Computed values

## Er2NiSn6 (Cmmm), (010) surface
learned potential, on a structure that it relaxed and DFT didn't results
E_ads(H) (MLIP relaxation and energy): -0.30 eV
CH3 adsorption energy from relaxation with a machine-learned potential: 0.33 eV
hydrogen adsorption energy minus CH3 adsorption energy, relaxed and evaluated with a machine-learning interatomic potential: -0.63 eV

## ErNi2Sn (Fm-3m), (110) facet
learned potential, on a structure that it relaxed and DFT didn't results
E_ads(H) (MLIP relaxation and energy): -0.80 eV
CH3 adsorption energy from relaxation with a machine-learned potential: 0.15 eV
hydrogen adsorption energy minus CH3 adsorption energy, relaxed and evaluated with a machine-learning interatomic potential: -0.96 eV

## NbRhP (Pnma), (210) facet
PET-MAD, on a structure that it relaxed and DFT didn't results
E_ads(H) (MLIP relaxation and energy): -0.58 eV
CO adsorption energy from relaxation with a machine-learned potential: -1.63 eV
hydrogen adsorption energy minus CO adsorption energy, relaxed and evaluated with a machine-learning interatomic potential: 1.06 eV

## Ti2Sb (I4/mmm), (001) surface
PET-MAD, on a structure that it relaxed and DFT didn't results
E_ads(H) (MLIP relaxation and energy): 0.30 eV
E_ads(C) (MLIP relaxation and energy): 3.40 eV
CH3 adsorption energy from relaxation with a machine-learned potential: 0.79 eV

## Co3Se8 (R-3), (10-11) surface
learned potential, on a structure that it relaxed and DFT didn't results
E_ads(H) (MLIP relaxation and energy): -0.22 eV
E_ads(S) (MLIP relaxation and energy): 0.00 eV
E_ads(H) − E_ads(S) (MLIP relaxation and energies): -0.22 eV

## Ni4Bi3Sb (Pmm2), (001) facet
learned potential, on a structure that it relaxed and DFT didn't results
E_ads(H) (MLIP relaxation and energy): -0.27 eV
E_ads(O) (MLIP relaxation and energy): 1.27 eV
E_ads(H) − E_ads(O) (MLIP relaxation and energies): -1.54 eV

## TiNi2P2 (P-3m1), (11-20) facet
learned potential, on a structure that it relaxed and DFT didn't results
E_ads(H) (MLIP relaxation and energy): -0.26 eV
OH adsorption energy from relaxation with a machine-learned potential: -0.96 eV
hydrogen adsorption energy minus OH adsorption energy, relaxed and evaluated with a machine-learning interatomic potential: 0.71 eV

## MgRhSb (Pnma), (101) surface
PET-MAD, on a structure that it relaxed and DFT didn't results
E_ads(H) (MLIP relaxation and energy): -0.55 eV
CO adsorption energy from relaxation with a machine-learned potential: -1.70 eV
hydrogen adsorption energy minus CO adsorption energy, relaxed and evaluated with a machine-learning interatomic potential: 1.15 eV

## Mg2Zr3As5 (C2/m), (30-1) surface
PET-MAD, on a structure that it relaxed and DFT didn't results
E_ads(H) (MLIP relaxation and energy): 0.43 eV
CO adsorption energy from relaxation with a machine-learned potential: -0.90 eV
hydrogen adsorption energy minus CO adsorption energy, relaxed and evaluated with a machine-learning interatomic potential: 1.33 eV

## Ba5Pd4As4 (Immm), (010) facet
PET-MAD, on a structure that it relaxed and DFT didn't results
E_ads(H) (MLIP relaxation and energy): 0.29 eV
E_ads(N) (MLIP relaxation and energy): 0.67 eV
E_ads(O) (MLIP relaxation and energy): -0.28 eV

## Hf2PdAg2 (I4/mmm), (001) surface
PET-MAD, on a structure that it relaxed and DFT didn't results
E_ads(H) (MLIP relaxation and energy): -0.16 eV
CO adsorption energy from relaxation with a machine-learned potential: -0.93 eV
hydrogen adsorption energy minus CO adsorption energy, relaxed and evaluated with a machine-learning interatomic potential: 0.77 eV

## Heusler TbCu2In, (110) facet
learned potential, on a structure that it relaxed and DFT didn't results
E_ads(H) (MLIP relaxation and energy): -0.87 eV
CH3 adsorption energy from relaxation with a machine-learned potential: -0.03 eV
hydrogen adsorption energy minus CH3 adsorption energy, relaxed and evaluated with a machine-learning interatomic potential: -0.84 eV

## Gd5Ru2P5 (I4/mmm), (001) surface
learned potential, on a structure that it relaxed and DFT didn't results
E_ads(H) (MLIP relaxation and energy): -0.39 eV
CH3 adsorption energy from relaxation with a machine-learned potential: 0.26 eV
hydrogen adsorption energy minus CH3 adsorption energy, relaxed and evaluated with a machine-learning interatomic potential: -0.64 eV

## ZrIn2 (I4_1/amd), (116) facet
learned potential, on a structure that it relaxed and DFT didn't results
E_ads(H) (MLIP relaxation and energy): -0.61 eV
E_ads(N) (MLIP relaxation and energy): -1.42 eV
E_ads(H) − E_ads(N) (MLIP relaxation and energies): 0.81 eV

## W2Os2Pt (Cmcm), (001) facet
PET-MAD, on a structure that it relaxed and DFT didn't results
E_ads(H) (MLIP relaxation and energy): -0.64 eV
E_ads(N) (MLIP relaxation and energy): -1.28 eV
E_ads(H) − E_ads(N) (MLIP relaxation and energies): 0.64 eV

## Ni3RhAs2 (P4mm), (111) facet
learned potential, on a structure that it relaxed and DFT didn't results
E_ads(H) (MLIP relaxation and energy): -0.50 eV
CH3 adsorption energy from relaxation with a machine-learned potential: 0.65 eV
hydrogen adsorption energy minus CH3 adsorption energy, relaxed and evaluated with a machine-learning interatomic potential: -1.15 eV

## Re2Os2Ir (Cmcm), (001) facet
PET-MAD, on a structure that it relaxed and DFT didn't results
E_ads(H) (MLIP relaxation and energy): -0.71 eV
E_ads(N) (MLIP relaxation and energy): -1.23 eV
E_ads(H) − E_ads(N) (MLIP relaxation and energies): 0.52 eV

## half-Heusler HfPtSn, (100) facet
PET-MAD, on a structure that it relaxed and DFT didn't results
E_ads(H) (MLIP relaxation and energy): -0.76 eV
CO adsorption energy from relaxation with a machine-learned potential: -1.88 eV
hydrogen adsorption energy minus CO adsorption energy, relaxed and evaluated with a machine-learning interatomic potential: 1.12 eV

## TbNiCd (Cmcm), (010) facet
learned potential, on a structure that it relaxed and DFT didn't results
E_ads(H) (MLIP relaxation and energy): -0.18 eV
CH3 adsorption energy from relaxation with a machine-learned potential: 1.10 eV
hydrogen adsorption energy minus CH3 adsorption energy, relaxed and evaluated with a machine-learning interatomic potential: -1.28 eV